First-principles data

1. FrRbAs3 (Fmmm, No. 69): r²SCAN+rVV10 me* along c 0.50 m_e, effective mass of electrons along the crystallographic a axis 0.52 m_e, b-axis electron effective mass 0.74 m_e
2. RbKReH9 (Pnma, No. 62): r2SCAN meta-GGA me* along c 3.1 m_e, b-axis electron effective mass 4.7 m_e, effective mass of electrons along the crystallographic a axis 4.8 m_e
3. Bi7Fe3Ti3O21 (Cm, No. 8): r²SCAN+U b-axis electron effective mass 3.3 m_e, effective mass of electrons along the crystallographic a axis 4.2 m_e
4. Tl5SbSe4 (C2/m, No. 12): r²SCAN+rVV10 conduction-band effective mass 11° off the bc-plane normal 0.17 m_e, b-axis electron effective mass 0.25 m_e, electron effective mass along a direction 11° from [001] 0.42 m_e
5. huntite-type YFe3(BO3)4 (R32, No. 155): r²SCAN+U mn* parallel to the (001) plane 30 m_e, me* along c 27 m_e
6. Sr2SiSe2S2 (P21/m): r²SCAN+rVV10 electron effective mass along a direction 8° from [001] 0.32 m_e, conduction-band effective mass 8° off the bc-plane normal 1.1 m_e, b-axis electron effective mass 1.7 m_e
7. MnAmSbO6 (P-31c, No. 163): r²SCAN+U mn* parallel to the (001) plane 3.1 m_e, me* along c 2.9 m_e
8. La3AlTiS7 (P6_3, No. 173): r2SCAN meta-GGA me* along c 0.51 m_e
9. Ca2Cu3O5 (Immm): r2SCAN meta-GGA b-axis electron effective mass 0.96 m_e, effective mass of electrons along the crystallographic a axis 9.6 m_e, me* along c 13 m_e
10. K2BaCeS4 (Imma, No. 74): r²SCAN+rVV10 effective mass of electrons along the crystallographic a axis 7.8 m_e
11. Bi2MgMnSe4Br2 (C2/m): r²SCAN+rVV10 b-axis electron effective mass 0.20 m_e, effective electron mass at 24° to the ab-plane normal 0.57 m_e, electron mass 13° off the [10−1] direction 1.4 m_e
12. olivine-type Mg2SnSe4: r²SCAN+rVV10 me* along c 0.36 m_e, b-axis electron effective mass 0.46 m_e, effective mass of electrons along the crystallographic a axis 1.1 m_e